Simulation summary

| Crystal | System | Method | Single-atom (Einstein) wavenumber (stiffest axis, with all other atoms held) [cm-1] |
|---|---|---|---|
| 4H-silicon carbide | Cl atom occupying a C lattice site paired with a B atom occupying a Si lattice site, 4H polytype, charge -1, C1 symmetry, atom: the defect's B, with 3 C as neighbours | RPBE at r²SCAN's lattice | 748 |